Computed values

compound; case; method; remark; lowest Hirshfeld spin population on one methylcyclopentadienyl ligand; highest Hirshfeld spin population on one methylcyclopentadienyl ligand; Hirshfeld spin population on the methyl ligand; Hirshfeld spin population on the methoxo ligand
gaseous Zr(MeCp)2Me(OMe)⁻; doublet, anion of: methoxo(methyl)bis(methylcyclopentadienyl)zirconium; ωB97X-D3(BJ); the ion is at best metastable; 0.17; 0.18; 0.04; 0.05